Calculated properties

With r2SCAN + Landauer transport, we obtain for Mg at the Σ11 (332)[11̄0] STGB of Cu (fcc) (sitting substitutionally on Cu positions, solute excess counted as 0.83 solute atoms per nm²) (remark: this method missed its lab check on pure metals' clean boundaries; may not be converged) a ΔRA relative to the clean boundary of -0.003 fΩ m², a specific resistance of 0.179 fΩ m², an average probability of electron reflection of 16.7 % and a Landauer–Büttiker conductance per unit area of 0.9338 ×10¹⁵ S/m².
Calculations on Mo at the Σ3 (111)[1-10] symmetric tilt grain boundary in bcc W (substituting for W, 5.75 solute atoms per nm²) with PBEsol + Landauer transport (remark: the same calculation in r2SCAN missed its lab check on pure metals' clean boundaries; may not be converged) yield a ΔRA relative to the clean boundary of 0 fΩ m², a specific resistance of 1.41 fΩ m², an average probability of electron reflection of 56.8 % and a Landauer–Büttiker conductance per unit area of 0.4020 ×10¹⁵ S/m².
Calculations on Sn at the Σ9 (114)[11̄0] symmetric tilt grain boundary in fcc Ir (sitting substitutionally on Ir positions, solute excess counted as 0.8 solute atoms per nm²) with PBEsol + Landauer transport (remark: the same calculation in r2SCAN missed its lab check on pure metals' clean boundaries; a lower structure may exist; may not be converged) yield a ΔRA relative to the clean boundary of -0.014 fΩ m², a specific resistance of 0.529 fΩ m², an average probability of electron reflection of 52.1 % and a Landauer–Büttiker conductance per unit area of 0.9863 ×10¹⁵ S/m².